{"formula": "GaInCu2Se2Te2", "sg": "C2", "case": "+1.5% biaxial strain in the (001) plane", "xc": "PET-OMAD-S (machine-learned potential)", "energy relative to the unstrained cell [meV/atom]": 3.586, "mean in-plane stress, positive in tension [GPa]": 1.476}
{"formula": "AgSiAs", "sg": "R3m", "xc": "DFT-r2SCAN", "formation energy [eV/atom]": 0.05}